{"compound": "HF-mediated hydrolytic cleavage of the Si–Cl bond of SiCl₂(OH)-Cl in water", "system": "3 extra explicit H2O, [etchant] = 1 M, associative alternative to the lowest pathway found", "method": "r²SCAN-D4/SMD//B3LYP-D4", "remark": "this method missed its lab check", "Gibbs energy of activation at 25 °C taken as the largest increase from the reactants or any preceding minimum [kJ mol⁻¹]": 50.2}
{"compound": "breaking of the Si–N bond by two molecules of aqueous HF in a Si(NH₂)(OH)₂-NH₂ cluster representing silicon nitride", "system": "1 M pre-complexed etchant, +3 explicit H2O, associative route", "method": "DLPNO-CCSD(T)/CBS//B3LYP-D4 plus ωB97M-V/SMD solvation", "remark": "this method missed its lab check; ωB97M-V's Si-N barriers are far below those from measured etch rates", "Gibbs energy of activation at 25 °C taken as the largest increase from the reactants or any preceding minimum [kJ mol⁻¹]": 40.4, "log₁₀(k_TST/s⁻¹) per bond (25 °C, [preassociated etchant] = 1 M)": 5.7}
{"compound": "aqueous cleavage of the Si-H bond of Si(OSiH3)(SiH3)2-H (a cluster model of silicon's native oxide) by HF with H3O⁺", "system": "1 M pre-complexed etchant, +3 explicit H2O, associative route", "method": "ωB97M-V/SMD//B3LYP-D4", "remark": "this method missed its lab check", "Gibbs energy of activation at 25 °C taken as the largest increase from the reactants or any preceding minimum [kJ mol⁻¹]": 82.1, "log₁₀(k_TST/s⁻¹) per bond (25 °C, [preassociated etchant] = 1 M)": -1.6}
{"compound": "the aqueous cleavage of the B-O bond of B(OH)2-OSi(OH)3 (a cluster model of borosilicate glass) by HF with H3O⁺", "system": "3 further explicit waters, etchant at 1 mol/L, its parts already together, a second alternative to the lowest path found, associative path", "method": "r²SCAN-D4/SMD//B3LYP-D4", "remark": "this method missed its lab check", "Gibbs energy of activation at 25 °C taken as the largest increase from the reactants or any preceding minimum [kJ mol⁻¹]": 43.4}
{"compound": "Si-Si bond cleavage in Si(SiH₃)(OH)₂-SiH₃ (a cluster model of silicon) by F⁻ in aqueous solution", "system": "with 6 extra explicit water molecules and 1 M etchant, via an associative route", "method": "LC-ωPBE-D3(BJ)/SMD//B3LYP-D4", "remark": "this method missed its lab check", "Gibbs energy of activation at 25 °C taken as the largest increase from the reactants or any preceding minimum [kJ mol⁻¹]": 55.7, "log10 of the reaction rate per bond in 1/s from the Eyring equation at 25 °C with 1 M etchant": 3.0}
{"compound": "the aqueous cleavage of the Si-C bond of Si(CH3)(OH)2-CH3 (a cluster model of a low-k organosilicate) by acid hydrolysis with H3O⁺", "system": "3 further explicit waters, etchant at 1 mol/L, an alternative to the lowest path found, direct path with no adduct", "method": "LC-ωPBE-D3(BJ)/SMD//B3LYP-D4", "remark": "this method missed its lab check; probably too high, as the hydronium must stay beside the bond", "Gibbs energy of activation at 25 °C taken as the largest increase from the reactants or any preceding minimum [kJ mol⁻¹]": 175.5}
{"compound": "aqueous-phase Si–O bond cleavage of Si(NH₂)₂(OH)–OSiH₃ (silicon oxynitride cluster) by F⁻ in the presence of NH₄⁺", "system": "1 M pre-complexed etchant, +3 explicit H2O, associative route", "method": "LC-ωPBE-D3(BJ)/SMD//B3LYP-D4", "remark": "this method missed its lab check; probably overstates the barrier, as another protonated group would leave first", "Gibbs energy of activation at 25 °C taken as the largest increase from the reactants or any preceding minimum on or off the reaction path [kJ mol⁻¹]": 69.7, "log₁₀(k_TST/s⁻¹) per bond (25 °C, [preassociated etchant] = 1 M)": 0.6}
{"compound": "reaction of F⁻ with the SiGe oxide cluster model Ge(OH)₃-OSiH₃ that breaks the Ge–O bond in aqueous solution", "system": "no additional explicit H2O molecules, 1 mol/L etchant, associative route", "method": "LC-ωPBE-D3(BJ)/SMD//B3LYP-D4", "remark": "this method missed its lab check; with so few waters the barrier may be far off", "Gibbs energy of activation at 25 °C taken as the largest increase from the reactants or any preceding minimum [kJ mol⁻¹]": 71.8, "log10 of the reaction rate per bond in 1/s from the Eyring equation at 25 °C with 1 M etchant": 0.2}